Computed values

Q: What does DD-PBE0 on HSE06 geometries give for a vacancy of N in wurtzite GaN in P63mc (charge 0, spin 1/2, about Cs symmetry, nucleus: Ga with 4 N at 1.94 to 1.96 Å, 6.05 Å from the atom with the most spin, mean of 2 alike) (remark: the isotropic part lacks core polarization)?
A: The isotropic hyperfine parameter a(⁶⁹Ga) is 29.1 MHz and the dipolar hyperfine coupling T(⁶⁹Ga) (A∥ = A_iso + 2T) is 2.21 MHz.

Q: What does hybrid DFT (HSE06) give for O-site H (H_O) in a low-density amorphous InGaZnO4 model (5.24 g/cm³) (mean over 5 sites with 2×Ga + 1×Zn around each) (remark: a learned potential made the glass; not checked against measurements; the RPA puts such levels lower in energy; some of its traps are shallow in r2SCAN, and may ionise in a larger cell)?
A: The (1+/1−) charge transition level below the CBM is -0.56 eV and the CTL (+1/-1) depth from the CBM, including any downhill hop at each charge is -0.69 eV.

Q: What does r2SCAN on HSE06 geometries give for the Mg–vacancy complex (Mg_Al–V_O) in α-aluminium oxide in #167 (charge 0, spin 1/2, about C1 symmetry, nucleus: O with 4 Al at 1.85 to 2.00 Å, 1.96 Å from the atom with the most spin)?
A: The ¹⁷O quadrupole coupling constant is 2.73 MHz and the integrated spin magnetization in the atom's Voronoi volume is 0.039 electrons.

Q: What does PBEsol ΔSCF on r2SCAN+rVV10 geometries give for a C atom (bonded to 3 H and C; one of 3 alike) of intact adsorbed AlEt3 on Si(100)(2×1) with 0.5 ML OH and 0.5 ML H paired on each dimer, with OH confined to one side of the row (adsorbate coverage of 0.85 per nm²) (remark: its lab check passed, but had no case like this)?
A: The C 1s core-level binding energy (CLBE, from the surface's pre-adsorption vacuum level, aligned to one measured peak) is 288.58 eV.

Task: estimate the DFT-PBEsol result for the (7 7 -2)-oriented surface of molybdenum (Mo) in #229 (off-cut from (110), not reconstructed) (remark: not checked against measurements).
Answer: surface formation energy 3.35 J/m2

Task: estimate the rev-vdW-DF2 result for the reaction Ir(MeCp)(cod)* → Ir(cyclo[CCH2CH2CHCHCH2CH2CH])(MeCp)* + H* on Ir(111) precovered with 5.6 NH per nm² (1.61 nm² cell, cod: 1,5-cyclooctadiene) (remark: this method missed its lab check on clean surfaces' barriers; the layer has a lower arrangement that the search missed; the search may have missed a lower arrangement of the layer; any barrier to entering the layer is left out).
Answer: transition-state energy referenced to the vapor-phase reactant 0.07 eV

Q: What does B3LYP-D4/C-PCM give for the first intermediate in the aqueous cleavage of the Si-N bond of SiF3-N(SiH3)2 (a cluster model of silicon nitride) by HCl (3 further explicit waters, etchant at 1 mol/L, its parts already together, associative path; at this point: adduct)?
A: The Si–N distance to the leaving group is 1.729 Å, the internuclear separation R(Si–O) of the new bond is 1.753 Å and the angle of the new bond relative to the bond to the leaving group is 122 degrees.

Task: estimate the ωB97M-V//r2SCAN+rVV10 result for the reaction OH* + Si(nBu)(OH)3 → C4H11O3Si* + H2O (Si(nBu)(OH)3 = butyltrihydroxysilane) on a-HfO2 with an OH site density of 6.7 sites/nm² (A = 1.19 nm² per cell) (remark: not checked against measurements; one patch of a glass that a learned potential made).
Answer: ΔEr for forming the adsorbed products from the non-interacting reactants -2.20 eV, reaction energy between isolated reactants and isolated products -1.10 eV and energy of desorption of the volatile product 1.10 eV

Task: estimate the r2SCAN+rVV10 result for the reaction O-H* + Ti(NMe2)4 → O-Ti(NMe2)3* + HNMe2 (first ligand exchange) on hydroxylated anatase TiO2(001), OH_t density = 4.7 nm⁻² (t = terminal) (A = 1.28 nm² per surface cell).
Answer: zero-point energy correction to the reaction energy from the separated reactants to the separated products 0.02 eV

Task: estimate the PBEsol (partly with r2SCAN force constants) + T-matrix result for interstitial Li in zinc-blende GaAs in F-43m (charge +1) (remark: not checked against measurements; the defect's scattering is probably a little low; a weak resonance can come from the cell's size).
Answer: phonon-scattering resonance frequency f_res 3.2 THz

Task: estimate the B2GP-PLYP-D3(BJ)//ωB97X-D3(BJ) result for the gas-phase dissociative ionization e⁻ + SiH2Et → SiH2 + C2H5⁺ + 2 e⁻ (remark: not checked against measurements).
Answer: Eth (thermochemical, 0 K) 10.70 eV

Q: What does scalar-relativistic Hartree-Fock give for a single gas-phase pair of neutral P and Nb atoms (lowest-lying state found, measured from the free-atom dissociation limit) (remark: not checked against measurements)?
A: The interatomic potential energy U(r) at r = 1.1 Å is 74.62 eV, the interatomic potential energy U(r) at r = 1.2 Å is 48.41 eV, the interatomic potential energy U(r) at r = 1.3 Å is 31.30 eV, the interatomic potential energy U(r) at r = 1.4 Å is 20.37 eV, the interatomic potential energy U(r) at r = 1.5 Å is 13.22 eV and the interatomic potential energy U(r) at r = 1.6 Å is 8.012 eV.

Task: estimate the PBE0-D3(BJ)//ωB97X-D3(BJ) result for the gas-phase DEA reaction WHCl4 + e⁻ → WCl4 + H⁻ (remark: not checked against measurements).
Answer: Eth (thermochemical, 0 K) 1.25 eV

Q: What does DFT (r2SCAN) give for an O atom (bonded to 2 In, 1 Ga and 1 Zn; 3.51 Å from the defect) at interstitial H (charge +1; as a hydroxyl; nearest metals Ga at 2.6 Å, Zn at 2.6 Å, Ga at 2.6 Å, Ga at 2.9 Å and Ga at 3.3 Å) in non-crystalline In–Ga–Zn oxide with [In]:[Ga]:[Zn] = 2:3:1 (remark: such values missed their lab check; a learned potential made the glass)?
A: The ¹⁷O quadrupole coupling constant (C_Q) is -2.68 MHz and the quadrupole asymmetry parameter η is 0.76.

Q: What does scalar-relativistic CCSD(T) give for a single gas-phase pair of neutral Fe and Sr atoms (lowest-lying state found, measured from the free-atom dissociation limit) (remark: not checked against measurements; less sure, as one determinant describes the pair poorly)?
A: The interatomic potential energy U(r) at r = 0.6 Å is 908.0 eV, the interatomic potential energy U(r) at r = 0.7 Å is 530.8 eV, the interatomic potential energy U(r) at r = 1.6 Å is 7.032 eV, the interatomic potential energy U(r) at r = 1.8 Å is 3.496 eV and the interatomic potential energy U(r) at r = 2 Å is 2.239 eV.

Q: What does r2SCAN-D4//ωB97X-D3(BJ) give for the gas-phase dissociative electron attachment e⁻ + SiH2(OSiH3) → SiH2 + SiH3O⁻ (remark: not checked against measurements)?
A: The Eth (thermochemical, 0 K) is 1.53 eV.

Q: What does optB88-vdW//r2SCAN+rVV10 give for the reaction O-H* + MoF6 → O-MoF5* + HF at a full inhibitor layer of acetylacetone (enol) (bound by Hacac → C5H7O2* + H*; 0.7 per nm²) on a-SiO2 with an OH site density of 4.1 sites/nm² (A = 1.45 nm² per cell) (remark: not checked against measurements; one patch of a glass that a learned potential made; the slab has a lower form)?
A: The transition-state energy relative to the separated reactants is -0.01 eV, the Ea from the adsorbed state is 0.84 eV, the ΔEr for forming the adsorbed products from the non-interacting reactants is -0.65 eV and the reaction energy between isolated reactants and isolated products is -0.18 eV.

Task: estimate the r2SCAN+rVV10 result for the reaction Ta-O + H2 → Ta-H + H-O of one molecule with one Ta-O bond in a-Ta2O5 (one typical bond, r = 1.95 Å, θ(Ta–O–Ta) = 145°, nearest neighbors of attacked Ta: 6 O, of leaving O: 2 Ta) (remark: this method missed its lab check on reaction energies; a learned potential made the glass; other bonds change too; the search is unsure in glasses with a metal; reducing the cations instead may be far more favourable; the attacked bond doesn't fully break).
Answer: overall reaction energy from the free gas molecule and guest-free glass to the product (negative if downhill) 1.38 eV

Task: estimate the ωB97M-V//ωB97X-D3(BJ) result for gas-phase SO2I2 fragmenting into SOI2 and atomic oxygen (remark: not checked against measurements).
Answer: 0 K bond dissociation energy 3.99 eV

Task: estimate the DFT (r2SCAN) result for tetragonal (P42/nmc) ZrO2 with Ti on 12.5% of the cation sites (clamped to the polar phase's (001) plane at 0% biaxial strain, in its own lowest orientation, one quasi-random Zr28Ti4O64 cell) (remark: the same calculation in r2SCAN+rVV10 missed its lab check; the tetragonal cell is distorted, and is tetragonal only on average; linear only in small fields).
Answer: average clamped static dielectric constant 43.8, out-of-plane static dielectric constant (constant strain, c axis in plane) 58.4, lowest eigenvalue of the clamped static dielectric tensor 18.9, ε2^S (static, ε1^S ≤ ε2^S ≤ ε3^S, principal values) 51.4 and maximum principal value of the clamped static dielectric tensor (constant strain) 61.0

Q: What does ωB97X-D3(BJ) give for gaseous H2O2 (name: hydrogen peroxide)?
A: The E_ZPE is 0.735 eV.

Task: estimate the vdW-DF2 result for CH2 on O-precovered Ru(0001) (quarter monolayer, hcp hollows, 2×2 periodicity) (undissociated, 0.99 molecules/nm²).
Answer: closest bonding distance of adsorbate C to surface Ru 2.09 Å

Task: estimate the RPBE on r2SCAN+rVV10 geometries result for a shorted capacitor of tetragonal (P4mm) BaTiO3 (001) between RuO2-ended SrRuO3(001) electrodes (17 cation planes thick, ending in BaO, at -1% biaxial strain, cubic perovskite SrRuO3 strained to fit the film, abrupt single-domain model) (remark: the same calculation in HSE06 missed its lab check; sensitive to spin; a band edge is near the Fermi level in r2SCAN+rVV10, so carriers may spill into the film).
Answer: EC − EF at the interface that the polarisation points away from 0.95 eV, electron barrier height for polarization directed toward the interface 0.03 eV, hole injection barrier at the electrode from which the polarization points away 0.97 eV and hole barrier height for polarization directed toward the interface 1.88 eV

Task: estimate the DFT (r2SCAN) result for Cl trapped at a vacancy of Al in Al3Sc in Pm-3m (Cl next to 8 Al and 4 Sc) (remark: rough, from a coarse k-mesh).
Answer: relaxation volume ΔV_rel 9.3 Å3